Computed values

We ran r²SCAN+rVV10 on the reaction [C2H5S2]* + Ru(tmm)(CO)3 → [C2H5S2]Ru(tmm)(CO)2* + CO (Ru(tmm)(CO)3 = tricarbonyl(trimethylenemethane)ruthenium) at a full inhibitor layer of 1,2-ethanedithiol (bound by ethanedithiol → C2H5S2* + ½ H2; 3.2 per nm²) on bare ruthenium(0001) (1.57 nm² surface unit cell) and found that its length of the reacting Ru–S bond in the transition-state structure is 2.48 angstrom and its length of the reacting Ru–C bond in the transition-state structure is 2.68 angstrom.